DFT results

[ωB97M-V//ωB97X-D3(BJ)] gas-phase dissociation SiH3(SMe)⁺ → SiH3 + SMe⁺ (rearranged) (remark: not checked against measurements): fragmentation energy at 0 K = 2.54 eV